formula & case & theory & remark & result \\
\hline
clean Ru(0001) & reaction RuO4 → RuO3* + O* at a full inhibitor layer of acetylacetone (enol) (bound by Hacac → C5H7O2* + ½ H2; 2.5 per nm²), 1.57 nm² cell & r²SCAN+rVV10 & the inhibitors move aside, over an unknown barrier & min of the two reacting Ru-O distances at the TS 1.99 angstrom; larger reactive Ru-O separation at the transition state 2.54 angstrom \\
bare Cu(111) & reaction RuO4 → RuO3* + O* at a full inhibitor layer of 3-hexyne (bound by hexyne → C6H9* + ½ H2; 2.7 per nm²), 1.48 nm² cell & r²SCAN+rVV10 & the inhibitors move aside, over an unknown barrier & interatomic distance between the reacting ruthenium and oxygen atoms at the transition state 2.53 angstrom; interatomic distance between the reacting ruthenium and copper atoms at the transition state 2.58 angstrom; interatomic distance between the reacting oxygen and copper atoms at the transition state 1.92 angstrom \\
SiOCH, modeled as methylated amorphous SiO$_{2}$ with 2.8 Si-CH$_{3}$ and 1.4 OH per nm² & reaction Ru(dmbd)(CO)3 → Ru(dmbd)(CO)2* + CO (Ru(dmbd)(CO)3 = tricarbonyl(2,3-dimethylbutadiene)ruthenium) at a full inhibitor layer of acetic acid (bound by AcOH + OH* → C2H3O2* + H2O; 0.7 per nm²), 1.45 nm² cell & r²SCAN+rVV10 & an unconfirmed saddle; one patch of a glass that a learned potential made; the slab may have a lower form & interatomic distance between the reacting ruthenium and oxygen atoms at the transition state 2.65 angstrom; interatomic distance between the reacting ruthenium and carbon atoms at the transition state 2.83 angstrom \\
W native oxide, modeled as a-WO$_{3}$ with 4.1 OH/nm² & reaction Ru(tmm)(CO)3 → Ru(tmm)(CO)2* + CO (Ru(tmm)(CO)3 = tricarbonyl(trimethylenemethane)ruthenium) at a full inhibitor layer of butylphosphonic acid (bound by BuPO3H2 + OH* → PC4H10O3* + H2O; 1.4 per nm²), less one molecule per cell,, 1.46 nm² cell & r²SCAN+rVV10 & an unconfirmed saddle; one patch of a glass that a learned potential made & interatomic distance between the reacting ruthenium and oxygen atoms at the transition state 2.65 angstrom; interatomic distance between the reacting ruthenium and carbon atoms at the transition state 2.61 angstrom \\
hydroxylated monoclinic ZrO2(-111), with 4.5 bridging OH per nm² & reaction [C4H9O]* + Ru(tmm)(CO)3 → [C4H9O]Ru(tmm)(CO)2* + CO (Ru(tmm)(CO)3 = tricarbonyl(trimethylenemethane)ruthenium) at a full inhibitor layer of butanal (bound by butanal + H* → C4H9O*; 3.0 per nm²), 1.33 nm² cell & r²SCAN+rVV10 & an unconfirmed saddle & interatomic distance between the reacting ruthenium and oxygen atoms at the transition state 2.71 angstrom; interatomic distance between the reacting ruthenium and carbon atoms at the transition state 3.33 angstrom \\
amorphous TiO$_{2}$ with 4.1 OH/nm² & reaction Ru(tmm)(CO)3 → Ru(tmm)(CO)2* + CO (Ru(tmm)(CO)3 = tricarbonyl(trimethylenemethane)ruthenium) at a full inhibitor layer of pyridine (bound by pyridine + H* → C5H6N*; 1.4 per nm²), 1.46 nm² cell & r²SCAN+rVV10 & an unconfirmed saddle; one patch of a glass that a learned potential made; the reference layer relaxed to a lower form & interatomic distance between the reacting ruthenium and oxygen atoms at the transition state 2.71 angstrom; interatomic distance between the reacting ruthenium and carbon atoms at the transition state 2.68 angstrom \\
TiN(111), with a full layer of O in the places of the next N, and H on one O in three & reaction [C5H13O2Si]* + Ru(tmm)(CO)3 → [C5H13O2Si]Ru(tmm)(CO)2* + CO (Ru(tmm)(CO)3 = tricarbonyl(trimethylenemethane)ruthenium) at a full inhibitor layer of trimethoxy(propyl)silane (bound by Si(nPr)(OMe)3 + H* → SiC5H13O2* + CH4O; 1.8 per nm²), less one molecule per cell,, 1.62 nm² cell & r²SCAN+rVV10 & - & interatomic distance between the reacting ruthenium and oxygen atoms at the transition state 2.83 angstrom; interatomic distance between the reacting ruthenium and carbon atoms at the transition state 2.87 angstrom \\